Calculated properties

When the (110) surface of chalcopyrite CuGaS2 [I-42d] (against: ZnS) is calculated with band alignment (HSE06, as a correction to r2SCAN+rVV10), the ΔE_c vs cubic ZnS (HSE06) is -0.36 eV, the HSE06 valence band offset (hole barrier) from cubic ZnS is -0.74 eV and the lowest charge-carrier barrier from cubic-phase ZnS with the HSE06 hybrid functional is -0.74 eV.